DFT results

crystal & space group & case & functional & result \\
\hline
cubic TiIr7 & Fm-3m & -2% (001) biaxial strain & GGA-PBEsol & wavenumber of the lowest-lying optical phonon at the Brillouin zone centre (negative if imaginary) 102.3 cm-1 \\
orthorhombic Sc2Ni2Ge & Immm & +3% equibiaxial strain in (010), other strain components zero & r2SCAN+rVV10 & DOS near EF (about ±0.2 eV) 0.674 states/eV per atom; E_strain 23.77 meV/atom; ⟨σ∥⟩ (tension positive) 7.665 GPa \\